DFT results

With BEEF-vdW, we obtain for MgCuO2 (space group Cmme, No. 67) a near-Fermi-level density of states (DOS, window half-width ≈ 0.4 eV) of 0.280 states/eV per atom.
With AM05, we obtain for a neutral vacancy on the Bi sublattice (next to 3 I, 2 S and 1 Te) in a sheet of Bi2STeI2 (36-atom supercell) (remark: doubtful) a computed width of the largest electronic gap close to EF of 0.877 eV.
With DFT (r2SCAN), we obtain for the (100) surface plane of RuAsSe (space group P21/c, No. 14) (thickness t = 11.2 Å) an IP of 5.19 eV.
Calculations on a 2D sheet of Sb2SeTe2 (space group P-1, No. 2) (thickness 1 layer) with DFT (LDA) (remark: doubtful: it includes the strain energy of another functional's geometry) yield a ΔEf of -0.09 eV atom⁻¹.
Calculations on ZrCo5NiSi6 (space group Cmm2, No. 35) with LAK (remark: doubtful: the run may have ended in a false, metastable or unconverged electronic or spin state) yield a magnetic moment per atom of 0.40 μB/atom.
Calculations on a neutral vacancy on the Zn sublattice (site 1 of 2) in Mg3Cd3Zn2S8 (space group P-4, No. 81) (32-atom supercell) with DFT (r2SCAN) yield a M_tot per cell of 2 μB and a largest local magnetic moment (spin contribution) of 0.346 μB.
Calculations on a N-on-S substitution (site 1 of 3) in VPt3S3Se5 (space group Cm, No. 8) (N doping level: 16.7%) with r²SCAN+D3(BJ) yield a near-Fermi-level density of states (DOS, window half-width ≈ 0.4 eV) of 0.236 states/eV per atom, a spin polarization near EF of 36.71 %, a M_tot per cell of 1.446 μB and a largest local magnetic moment (spin contribution) of 1.083 μB.
Calculations on the (100) surface of Pt5Zn2Al (space group Pbam) (5.4 Å film) with DFT (r2SCAN) yield a nearest-neighbor distance averaged over all atoms of 2.530 Å, a slab thickness d between the centres of the outermost atoms of 4.108 Å and a closest atom–atom distance of 2.448 Å.
With hybrid DFT (HSE06), we obtain for a Mn-on-vanadium substitution in 211 MAX phase vanadium aluminum carbide (substituted fraction x = 1/16) a near-Fermi-level density of states (DOS, window half-width ≈ 0.4 eV) of 0.404 states/eV per atom.
With hybrid DFT (HSE06), we obtain for Zr4Ni8AlGaSb2 (space group C2/m) a volume per atom of 15.0 A^3/atom.
Calculations on a S-on-Se substitution (next to 2 Cd and 2 Zn) in Cd2Hg2ZnSe5 (space group I-4m2, No. 119) (S doping level: 20%) with SG4 yield a computed energy gap between occupied and unoccupied states of 0.019 eV.
Calculations on Ba4Mg5La (space group P4/mmm, No. 123) with DFT (r2SCAN) yield a ΔEf of -0.05 eV atom⁻¹.
With SevenNet-l3i5 (machine-learned potential), we obtain for the (110) surface plane of Hf3SiC (space group Cmcm, No. 63) (thickness t = 13.0 Å) a surface energy of 1.84 J/m^2.
With rVV10, we obtain for a Se-on-Te substitution in hexagonal molybdenum ditelluride (Se doping level: 2.78%) a computed width of the largest electronic gap close to EF of 0.683 eV and a computed energy gap between occupied and unoccupied states of 0.683 eV. Experiment gives undoped MoTe2 (2H, P63/mmc) a band gap of 1.0 eV (indirect, bulk).
Calculations on the (100) surface plane of ZrPd2Al5 (space group I4/mmm, No. 139) (thickness t = 4.1 Å) with DFT (r2SCAN) yield a surface energy of 1.71 J/m^2.
With DFT (r2SCAN), we obtain for the (0001) surface plane of Nb3C2 (space group R-3c, No. 167) (thickness t = 7.5 Å) a surface energy of 3.40 J/m^2.
Calculations on CuAuO2 (space group P21/m, No. 11) with DFT (LDA) yield a near-Fermi-level density of states (DOS, window half-width ≈ 0.4 eV) of 0.467 states/eV per atom.
With DFT (r2SCAN), we obtain for a Cd-on-Mg substitution in MgCuIn4 (space group I4/mcm, No. 140) (substituted fraction x = 1/4) a substitutional energy of 0.27 eV.
With DFT (r2SCAN), we obtain for the (10-10) surface plane of InBiSe2 (space group R-3m, No. 166) (thickness t = 6.1 Å) an IP of 4.89 eV.
With DFT (r2SCAN), we obtain for S substituting for N in MnN (space group I4/mmm) (1 in 16) a substitutional energy of 1.33 eV.
Calculations on a neutral Ni vacancy (next to 2 Fe and 10 Ni) in FeNi7 (space group I4/mmm) (32-atom cell, Fe-rich) with MACE-MPA-0 (machine-learned potential) yield a ΔEf of 1.64 eV.
Calculations on the (001) surface plane of Ag3In (space group Pmmn, No. 59) (thickness t = 10.2 Å) with DFT (r2SCAN) yield a nearest-neighbor distance averaged over all atoms of 2.894 Å, a slab thickness d between the centres of the outermost atoms of 8.427 Å and a closest atom–atom distance of 2.880 Å.
With rev-vdW-DF2, we obtain for neutral As on the Al site (site 1 of 7) in Al7P3As4 (space group R3m, No. 160) (supercell size: 42 atoms, reference: pure elements) (remark: doubtful: it includes the strain energy of another functional's geometry) a ΔEf of 2.58 eV.
With DFT (r2SCAN), we obtain for a neutral Cu vacancy (site 2 of 3) in ZrCu3 (space group C2/m) (36-atom cell) a near-Fermi-level density of states (DOS, window half-width ≈ 0.4 eV) of 0.829 states/eV per atom.